Calculated properties

Cs2Ba8Pt3Au7 in Amm2 by DFT (PBE) => atomic volume 35 Å3/atom
LaPd2 in Fd-3m by r2SCAN meta-GGA => net spin moment 0.0 Bohr magnetons per atom
MAX-phase Zr2InN, (0001) face by r²SCAN+rVV10 => specific surface energy 2.1 J/m²
Ag3VS4 in Pmn21 by DD-r²SCANH with spin-orbit coupling => smallest vertical gap relative to the band gap Eg, both from DD-r2SCANH 0.29 eV
AlN: AlN with 1 Ge added, and 1 Al and 2 N removed, in charge state −1, structure fec0ef by our DFT code (PBEsol) => energy change from the start -0.79 eV
KMg2Pt in Cmcm by r²SCAN+rVV10 => atomic volume 27 Å3/atom
PrNiH3 in Cmcm, (131) face by r2SCAN meta-GGA => specific surface energy 0.9 J/m²
YGaI in P-3m1 by r²SCAN+rVV10 => atomic volume 29 Å3/atom
InAs incorporating 47% GaAs and 10^16.1 zinc atoms per cm³, grown at 500 °C with anion share 0.2 under a hydrogen pressure of 10^−1 bar and subsequently heat-treated at 400 °C by VASP (PBEsol with hybrid band edges) => log10 of the free hole concentration p in cm⁻³ 16.10, acceptor ionization energy 0.0190 eV, decimal logarithm of the solubility in atoms per cubic centimetre 18.79, μ − μ_sat -0.703 eV
Ni13Sn3Te2 in I4/mmm, (001) face, spin polarisation off by r2SCAN meta-GGA => work function 4.2 eV
CdZnTe2 in I-42d by r2SCAN meta-GGA => net spin moment 0.0 Bohr magnetons per atom
β-ZrSi in Cmcm by r2SCAN meta-GGA => net spin moment 0.0 Bohr magnetons per atom